formula; space group; functional; remark; energy of mixing from HgZnTe2 and HgCdTe2 in the P-4m2 structure [meV/atom]
Cd1 Hg2 Te4 Zn1; I4̄2m, no. 121; HSE06 hybrid DFT; doubtful: it includes the strain energy of another functional's geometry; -0.656